Task: estimate the r2SCAN ΔSCF on r2SCAN+rVV10 geometries result for a surface O atom (bonded to H and Si, and to Al of the adsorbate; donating an H bond to O; 0.1 Å below the adsorbate-free surface's top heavy atom) beside intact adsorbed Al(iBu)3 on (101) surface of α-cristobalite SiO2 with a single-silanol density of 4.9 nm⁻² (coverage 0.61 per nm²) (remark: its lab check passed, but had no case like this).
Answer: E_B(O 1s) (adsorbate-free surface E_vac = 0, calibrated to one experimental line) 539.16 eV, oxygen 1s core-electron binding energy shift (ΔCEBE) from the same level in the substrate 1.18 eV, O 1s BE shift from the substrate line (initial-state part only) 1.08 eV and final-state term of ΔE_B(O 1s) relative to the substrate peak 0.10 eV

Task: estimate the HSE06 ΔSCF on r2SCAN+rVV10 geometries result for a surface O atom (bonded to Al, and to C of the adsorbate; accepting an H bond from O; 0.7 Å below the adsorbate-free surface's top heavy atom) beside reacted MeCHO (bonded to the surface, from which H2O came loose) on amorphous Al2O3 with 7.2 OH groups/nm² (coverage 0.90 per nm²) (remark: one small patch, and a learned potential made the glass; the surface is metastable, as it has a lower form; other products may be lower).
Answer: E_B(O 1s) (adsorbate-free surface E_vac = 0, calibrated to one experimental line) 536.38 eV and oxygen 1s core-electron binding energy shift (ΔCEBE) from the same level in the substrate 0.39 eV

Task: estimate the r2SCAN ΔSCF on r2SCAN+rVV10 geometries result for a surface O atom (bonded to 3 Hf; 4.6 Å below the adsorbate-free surface's top heavy atom; one of 3 alike) beside reacted F2 (split into 2 × F (on Hf)) on fluorinated monoclinic HfO2(-111), with 18.3 F per nm² (coverage 0.76 per nm²) (remark: its lab check passed, but had no case like this; the surface is metastable, as it has a lower form; other products may be lower).
Answer: E_B(O 1s) (adsorbate-free surface E_vac = 0, calibrated to one experimental line) 537.39 eV, oxygen 1s core-electron binding energy shift (ΔCEBE) from the same level in the substrate -0.45 eV, O 1s BE shift from the substrate line (initial-state part only) -0.33 eV and final-state term of ΔE_B(O 1s) relative to the substrate peak -0.12 eV